{"compound": "4H-ZnS", "space_group": "P63mc", "system": "+1.2% uniaxial strain along [11-20]", "method": "DFT (r2SCAN)", "mean transverse strain [%]": -0.351}